DFT-r2SCAN gives the Pd-Au-Zn compound Pd4AuZn3 (space group P4/mmm, No. 123) (remark: metallic, and in good metals electrons carry most of the heat) a bulk modulus divided by modulus of rigidity of 3.12, a longitudinal acoustic velocity of 4.44 km s⁻¹, a shear wave velocity of 2.10 km s⁻¹, an average speed of sound of 2.36 km s⁻¹, a Θ_D of 288 K and a κ_min of 0.81 W m-1 K-1.
r²SCAN+rVV10 predicts that the rubidium copper thorium selenide RbCuThSe3 (space group Cmcm, No. 63) has a zz component of the Rb electric-field-gradient tensor in its principal axis system of -1.30 ×10²¹ V/m², a Rb-site field-gradient asymmetry parameter of 0.30, a magnitude of the Rb quadrupole coupling constant of 4.20 MHz, a highest NQR transition frequency for Rb of 2.13 MHz, a zz component of the Cu electric-field-gradient tensor in its principal axis system of -0.32 ×10²¹ V/m² and a Cu-site field-gradient asymmetry parameter of 0.96.
DFT-r2SCAN predicts that the calcium cobalt phosphide Ca2Co7P4 (space group Pmn21, No. 31) has a calculated band gap of 0.0 eV.
DFT-r2SCAN predicts that the lanthanum iridium carbide La3IrC4 (space group C2/m, No. 12) has a volume of 18 Å^3/atom.
DFT-r2SCAN gives Ba3Br2O5W (space group Cmcm, No. 63) a r2SCAN E_g w/o SOC of 4.09 eV.
r²SCAN+rVV10 gives the calcium gadolinium antimonide Ca3GdSb3 (space group Cc, No. 9) a per-atom electron population of the occupied Gd(5d) states of 2.0, a per-atom electron population of the occupied Gd(4f) states of 7.1, a normalized first moment of the occupied Gd 4f projected density of states about the VBM of -5.80 eV, a per-atom electron population of the occupied Sb(5s) states of 1.7, a normalized first moment of the occupied Sb 5s projected density of states about the VBM of -8.85 eV and a per-atom electron population of the occupied Sb(5p) states of 4.6.
r²SCAN+rVV10 predicts that the francium lithium bismuth iodide Fr2LiBiI6 (space group Fm-3m, No. 225) has a density of states effective mass for electrons of 1.0 mₑ, an effective density of states in the conduction band at 300 K of 2.6e+19 cm^-3, an energy separation to the next conduction band of 1.13 eV, a valence-band hole effective mass of 1.2 mₑ, a hole DOS mass m_dh of 5.0 mₑ and an effective density of states in the valence band at 300 K of 2.8e+20 cm^-3.
DFT-r2SCAN predicts that the sodium titanium vanadium selenide Na2TiV2Se6 (space group P-1, No. 2) has a ΔE_hull of 0.0 meV atom⁻¹, a cohesion energy of 4.05 eV/atom and a crystal density of 4.56 g/cc.